## h-boron nitride [P6_3/mmc, no. 194], (Be_B–Si_B) defect complex, at the measured lattice, charge -1, spin 1/2, about C1 symmetry, nucleus: Be with 3 N at 1.54 to 1.58 Å, part of the defect, 2.51 Å from the atom with the most spin
HSE results
remark: this charge is never the stable one
⁹Be hyperfine tensor principal value of least absolute size: -0.50 MHz
intermediate-magnitude principal ⁹Be hyperfine value: 0.62 MHz
principal hyperfine value of Be-9, largest in magnitude: 0.95 MHz